At the rev-vdW-DF2 level, the band of the twist of CH2 bonded to C and Ir (mixed with the twist of CH2 bonded to two C; wag of CH2 bonded to C and Ir; one mode per cell) at the reacting site after the step Ru(EtCp)2 → C14H17Ru* + H* (Ru(EtCp)2 dissociates at a C-H bond of an ethyl's CH3) on Ir(111) covered by a quarter monolayer of fcc-hollow O in a (2×2) structure (slab model with a cell area of 1.0 nm²) (remark: not checked against measurements; the product may have lower forms) shows an out-of-plane IR intensity per cell of 0.4 km/mol.
According to HSE06 on r2SCAN geometries, an O atom (neighbours Ga at 1.81 Å (which has 3 O), Ga at 1.88 Å (4 O), Zn at 1.98 Å (4 O); 2.61 Å from the defect) at an O vacancy holding two H (charge 0; as two H on metals; the missing O was bonded to 2 Ga and 1 Zn; nearest metals Ga at 1.8 Å, Ga at 1.9 Å, Zn at 2.5 Å, Ga at 2.6 Å and Zn at 3.2 Å) in non-crystalline In–Ga–Zn oxide with [In]:[Ga]:[Zn] = 1:3:6 (remark: such values missed their lab check; a learned potential made the glass) has a ¹⁷O quadrupolar coupling constant C_Q of 5.24 MHz and a ηQ of 0.36.
According to r2SCAN meta-GGA, interstitial Ga (Ga_i) diffusion in theta-Al2O3 (path: the lowest for long-range travel along one line, charge +3) (remark: a rival form or path lies close; it may have changed its form; not checked against measurements) has a diffusion barrier at -2% equibiaxial strain in the (001) plane of 0.870 eV.
At the HSE06 hybrid DFT level, the Mg-B pair (MgAl–BAl) in wurtzite AlN [#186] (charge +1, spin 1, about Cs symmetry, nucleus: Al with 4 N at 1.87 to 1.92 Å, 1.92 Å from the atom with the most spin) (remark: the isotropic part lacks core polarization) shows a principal ²⁷Al hyperfine coupling of smallest magnitude of -10.9 MHz, an intermediate-magnitude principal value of the ²⁷Al hyperfine tensor of -12.6 MHz and a ²⁷Al principal hyperfine constant Aii (largest in magnitude) of -12.9 MHz.
According to rev-vdW-DF2, the band of the rock of CH3 bonded to C (mixed with the skeletal bend at Mo bonded to three N and Si; skeletal bend at C bonded to three C and N; the 4th highest in wavenumber of 5 such; one mode per cell) at the reacting site after the step Si-H* + Mo(NtBu)2(NMe2)2 → Si-Mo(NtBu)2(NMe2)* + HNMe2 on Si(100)-(2×1)-H phase with all dimers doubly occupied as H–Si–Si–H (slab model with a cell area of 1.2 nm²) (remark: not checked against measurements; the product may have lower forms) has an out-of-plane IR intensity per cell of 0.0 km/mol.
At the r2SCAN+rVV10 + harmonic transition-state theory on rescaled r2SCAN geometries and vibrations level, interstitial F (F_i) diffusion in IrSi [#62] (parallel to [010], the direction of highest diffusivity, at equilibrium F replaces one Si and pushes it off its site) (remark: not checked against measurements; the barrier along one axis is at rougher settings; one hop wasn't confirmed by a DFT saddle, so a barrier may be higher; most of the impurity would be trapped at vacancies, so a measured diffusivity would be lower) shows a common logarithm of the diffusion constant in m² s⁻¹ at 100 °C of -13.6, a common logarithm of the diffusion constant in m² s⁻¹ at 400 °C of -10.9, a common logarithm of the diffusion constant in m² s⁻¹ at 800 °C of -9.5, an activation energy for diffusion from the Arrhenius slope at 400 °C of 0.45 eV and a common logarithm of the diffusion frequency factor D₀ in m²/s at 400 °C of -7.5.
At the HSE06 hybrid DFT level, Cu_i near the SiO2/Si3N4 interface (0.5 Å into the amorphous SiO2 from interface 2, bonded to 2 N + 2 O at charge +2, bonded to 1 N + 1 O + 2 Si at charge -1) (remark: one site in one model; a metastable level; its depth differs with its charge; this method missed its lab check; includes rebonding) shows an unrelaxed trap level (0 → +1, initial-state geometry) above the valence band top of amorphous Si3N4 of 0.76 eV, a Franck-Condon shift in the final state of the 0 → +1 charge transition of 2.61 eV and a mass-weighted structural difference between the equilibrium geometries in charge states +1 and 0 of 36.0 amu^½ Å.
At the rev-vdW-DF2 level, the reaction Ni(EtCp)2(g) → Ni(s) + 19/2 C(s) + 9/2 CH4(g) (remark: this method missed its lab check, putting depositions too far uphill) shows a reaction energy (electronic) of -5.77 eV, a ΔG at 200 °C with each gas at 1 bar of -7.82 eV, a ΔG at 300 °C with each gas at 1 bar of -8.19 eV and a ΔG at 400 °C with each gas at 1 bar of -8.54 eV.
At the G0W0@ωB97X-D3(BJ)//ωB97X-D3(BJ) level, gaseous TiCl2(OEt) (name: dichloro(ethoxo)titanium) (remark: not checked against measurements) shows an electron binding energy of occupied level 7, numbered downward from the highest with degenerate levels taken together of 12.6 eV, an electron binding energy of occupied level 8, numbered downward from the highest with degenerate levels taken together of 12.9 eV, an electron binding energy of occupied level 9, numbered downward from the highest with degenerate levels taken together of 13.0 eV, an electron binding energy of occupied level 10, numbered downward from the highest with degenerate levels taken together of 14.0 eV, an electron binding energy of occupied level 11, numbered downward from the highest with degenerate levels taken together of 14.2 eV and an electron binding energy of occupied level 12, numbered downward from the highest with degenerate levels taken together of 15.2 eV.
At the transition-state theory with Eckart tunneling on ωB97M-V//ωB97X-D3(BJ) level, the gas-phase addition MoOCl4 + HBr → Mo(OH)BrCl4 (remark: not checked against measurements; may be far slower at low pressure) shows a log10 per-collision reaction probability (HPL, 100 °C) of -20.1, a log10 per-collision reaction probability (HPL, 200 °C) of -16.8, a log10 per-collision reaction probability (HPL, 300 °C) of -14.5 and a log10 per-collision reaction probability (HPL, 400 °C) of -13.0.
According to r2SCAN+rVV10, the reaction Si-O + HCl → Si-Cl + H-O of one molecule with one Si-O bond in amorphous SiOCN with 11% H (modelled as Si40O40N18C10H14) (at one 1.62 Å bond picked as typical, with the attacked Si bonded to 3 O and 1 N, and the leaving O to 2 Si at an angle of 120° to the bond) (remark: not checked against measurements; the glass is a bond-switching model) has a ΔE(free molecule + empty glass → pre-reaction complex) of -0.21 eV.
According to HSE06 hybrid DFT, P replacing O (PO) in β-Ga2O3 [#12] (O site with 3 Ga ligands, mean bond length 1.91 Å, net spin moment 1 μB when the charge is +2 and 0 μB when it is +1, metastable geometry at charge +1) (remark: one charge is never the lowest (negative U); such values missed their lab check) has a free-to-bound emission linewidth at 0 K (electron capture in charge state +2) of 0.51 eV.
At the B3LYP-D4/C-PCM level, the third transition state in the aqueous cleavage of the Ge-N bond of GeF3-NHGe(OH)3 (a cluster model of the oxidised surface of a nitride of Ge) by F⁻ (3 further explicit waters, etchant at 1 mol/L, associative path; at this point: 3 H transfers) shows a germanium–nitrogen separation along the bond to the leaving group of 1.944 angstrom and an imaginary frequency (absolute value) of 552 cm^-1.
At the r2SCAN+rVV10 level, a surface O atom (bonded to H and 3 La; donating an H bond to O; 0.8 Å below the adsorbate-free surface's top heavy atom) beside reacted HCOOH (split into CHO2 (on La) and H (on O)) on hydroxylated hexagonal La2O3(0001), with 10.0 OH per nm² (coverage 0.83 per nm²) (remark: one of several forms of this termination; the surface is metastable, as it has a lower form; other products may be lower) shows an O-H bond distance of 1.00 angstrom, a smallest bond length d(O–La) of 2.41 angstrom, a length of the longest oxygen–lanthanum bond of 2.51 angstrom and a d(H···O) of the donated H-bond of 1.67 angstrom.
At the DFT (PBEsol) level, the band of the O-H stretch of OH bonded to two Zn (one mode per cell) at the reacting site after the step O-H* + O-SiH2(NHtBu)* → (O)2SiH2* + tBuNH2 (earlier: SiH2(NHtBu)2 binds at O-H and loses NHtBu as tBuNH2) on a-InGaZnO4 (6.9 OH/nm²) (slab model with a cell area of 1.2 nm²) (remark: one small patch, and a learned potential made the glass; the product may have lower forms) shows a mean internuclear distance r of the bonds taking part in the stretch of 0.975 angstrom.
According to PBE0-D3(BJ)//ωB97X-D3(BJ), the gas-phase dissociative electron attachment e⁻ + MnCp(CO)(CNMe) → MnCp(CNMe)⁻ + CO (CNMe: methyl isocyanide) (remark: not checked against measurements; a ground state's spin is unsure) has a thermochemical onset at 0 K of 0.71 eV.
At the binary-encounter-Bethe (BEB) theory on G0W0 levels//ωB97X-D3(BJ) level, gaseous AlMe2(hfac) (name: (hexafluoroacetylacetonato)dimethylaluminium) (remark: this method missed its lab check) shows a peak electron-impact TICS of 26.4 Å².
According to harmonic transition-state theory on optB88-vdW//rev-vdW-DF2, the reaction SiHI3* → SiHI2* + I* on Si-terminated Mo5Si3(110) (remark: the same calculation in rev-vdW-DF2 missed its lab check on barriers; it probably has a faster way to split; DFT didn't follow the whole path) has a log10 of the forward rate constant in s⁻¹ at 200 °C of 10.9, a log10 of the forward rate constant in s⁻¹ at 300 °C of 11.2, a log10 of the forward rate constant in s⁻¹ at 400 °C of 11.4, a log10 of the reverse rate constant in s⁻¹ at 300 °C, per site at unit coverages of -8.5 and a log10 of the probability of reaction per surface impingement from the gas at 300 °C of 0.0.
At the DD-PBE0 on r2SCAN geometries level, an extra Ni atom in amorphous Y2Si2O7 (charge 0, mean over cells' lowest sites) (remark: not checked against measurements; a learned potential made the glass; the glass settled further in some cells) shows a solution energy relative to a free Ni atom of -1.36 eV.
According to r2SCAN+rVV10, the band of the Si-O stretch of OH bonded to Si (mixed with the motion of the slab's own bonds; 3 modes per cell) at the reacting site after the step O-HfCl3* + O → O-HfOCl2* + Cl (earlier: HfCl4 binds at O-H and loses Cl as HCl) on α-cristobalite SiO2(101) with 4.9 single silanols per nm² (1.6 nm² cell) (remark: the product may have lower forms) has a mean internuclear distance r of the bonds taking part in the stretch of 1.613 angstrom, a Cartesian interatomic force constant along the bond of 29.0 eV/Å² and a participation of the named motion in the band of 67 %.
According to rev-vdW-DF2, the band of the antisymmetric Hf-O stretch of O bonded to two Hf (one mode per cell) at the reacting site before the step O-HfCl3* + H2O → O-HfCl2(OH)* + HCl (earlier: HfCl4 binds at O-H and loses Cl as HCl) on amorphous HfO2 with 6.7 OH per nm² (1.2 nm² cell) (remark: such values missed their lab check in r2SCAN+rVV10; one small patch, and a learned potential made the glass) has a wave number (harmonic) of 782 cm^-1.
According to HSE06 hybrid DFT, the H-Si pair (H_i–Si_Ga) in zinc-blende GaP [#216] (charge +1, spin 1/2, about C3v symmetry, nucleus: Ga with 4 P at 2.34 to 2.37 Å, 6.49 Å from the atom with the most spin, mean of 3 alike) (remark: this charge is never the stable one; the isotropic part lacks core polarization) has a smallest-magnitude principal value of the ⁶⁹Ga hyperfine tensor of 45.1 MHz, a middle principal value of A(⁶⁹Ga) by magnitude of 46.0 MHz and a ⁶⁹Ga A-tensor eigenvalue of largest magnitude of 54.9 MHz.
At the B3LYP-D4/C-PCM with no outer waters level, the [Co(C6H5N3)2(H2O)4]2+ cation in aqueous media (octahedral, quartet, ligand bound by 2 ring N, protonated at ring N ×2; ligand, in any protonation state: benzotriazole) shows a shortest bond length from Co to the ligand's ring N of 2.101 Å, a longest bond length from Co to the ligand's ring N of 2.110 Å, a shortest bond distance between cobalt and an aqua ligand of 2.129 angstrom and a length of the longest cobalt–water bond of 2.158 angstrom.
According to LAK on r2SCAN geometries, an O atom (bonded to 1 In, 1 Ga and 1 Zn; 3.76 Å from the defect) at an O vacancy holding one H (charge -1; as H on metal; the missing O was bonded to 3 In and 1 Zn; nearest metals In at 1.8 Å, In at 2.1 Å, Zn at 2.2 Å, In at 2.3 Å and Ga at 3.2 Å) in non-crystalline In–Ga–Zn oxide with [In]:[Ga]:[Zn] = 2:1:1 (remark: such values missed their lab check; a learned potential made the glass; it may ionize in a larger cell; metals trap two of the electrons, and in HSE06 such forms are almost never as stable as charge +1; the sign means little, as η is near 1) has a ¹⁷O quadrupolar coupling constant C_Q of 4.49 MHz.
According to rev-vdW-DF2, the reaction Ru(cyclo[CH2CHCHCHCHCH])* → Ru* + cyclo[CH2CHCHCHCHCH]* on Ru(0001) precovered with 3.9 CO per nm² (periodic surface cell of 1.02 square nanometres) (remark: this method missed its lab check on clean surfaces' barriers; the clean surface's value is doubtful; DFT didn't follow the whole path; it binds differently on the clean surface) has a coverage-induced shift of the transition-state energy from its clean-surface value, both relative to the gas phase of 0.02 eV.
According to r2SCAN on HSE06 geometries, the Ga-Ga pair (GaSi–GaSi) in 4H-CSi (4H polytype, charge -1, spin 1/2, on the hexagonal site of Si and the hexagonal site of Si, about Cs symmetry, nucleus: C with 4 Si at 1.87 to 1.89 Å, 2.99 Å from the atom with the most spin, mean of 2 alike) (remark: in a test radical the isotropic part was over 25% off the all-electron value) has an isotropic ¹³C hyperfine coupling constant of 4.56 MHz and a ¹³C anisotropic hyperfine parameter b (A∥ = a + 2b) of 3.14 MHz.
According to optB88-vdW//rev-vdW-DF2, the reaction Zr(N(CH3)2)3(Cp)* + H* → Zr(N(CH3)2)3* + CpH* on Si-terminated ZrSi2(021) (axes c < a < b) (remark: this method puts whole depositions too far uphill) has an energy change of the surface reaction, each species adsorbed on its own of -0.41 eV.
According to HSE06 on r2SCAN+rVV10 geometries, 4 layers of GaS stacked AbbA BccB CbbC BccB (anion sites in capitals) (site letters run upward through the stack, cations lowercase and anions uppercase) (remark: not checked against measurements) has a theoretical bandgap of 2.54 eV.
According to r2SCAN+rVV10, bilayer MgI2 (parallel, AbC BcA stacking) (site letters run upward through the stack, cations lowercase and anions uppercase) (remark: not checked against measurements) has an energy of the valence band top at the Gamma point measured from the vacuum level above of -6.710 eV, a layer 1 contribution to the VBM (layers counted from the bottom) of 50 %, a layer 2 contribution to the VBM (layers counted from the bottom) of 50 %, a M-valley conduction band edge Ec relative to the vacuum level on the upper side of -2.675 eV, a layer-projected weight of the conduction band minimum (CBM) on layer 1 from the bottom of 50 % and a layer-projected weight of the conduction band minimum (CBM) on layer 2 from the bottom of 50 %.
According to LAK with a full core hole on r2SCAN geometries, an O atom (neighbours In at 2.14 Å (which has 5 O), In at 2.15 Å (6 O), In at 2.21 Å (5 O), In at 2.38 Å (6 O); 2.42 Å from the defect) at an O vacancy (charge 0; the missing O was bonded to 4 In; nearest metals In at 2.0 Å, In at 2.2 Å, In at 2.5 Å, In at 2.5 Å and In at 3.4 Å) in amorphous In2O3 (remark: such values missed their lab check; a learned potential made the glass; it may ionize in a larger cell) has an O K-edge XANES onset shift (same atom, with defect minus without) of -0.76 eV and a shift of the intensity-weighted mean energy of the O K-edge absorption vs. the same atom with the defect absent of -0.16 eV.
At the RPBE + defect scattering theory level, off-center Cl on the Re site in Al6Re [#63] (remark: not checked against measurements; only the initial slope, as a whole at.% may add far less; may depend on the cell's size) shows a Tr(Δρ0)/(3c) (c → 0) of 168 μΩ cm per at.%.
According to DLPNO-CCSD(T)/CBS//B3LYP-D4 plus ωB97M-V/SMD solvation, the reaction of neutral HF with SiF3-CH2NH2 in water that breaks the Si-C bond (cluster model of an as-made or post-plasma low-k film) (3 added explicit waters, c(etchant) = 1 mol/L, along the associative path) (remark: this method missed its lab check) has a ΔG(separated reactants → product complex) at 25 °C of -177.8 kJ/mol.